First-principles data

Compound & Space group & Theory & Bulk elastic modulus [GPa] \\
\hline
ordered Cd0.5Hg0.5S0.5Se0.5 & P3m1 & PBE & 47 \\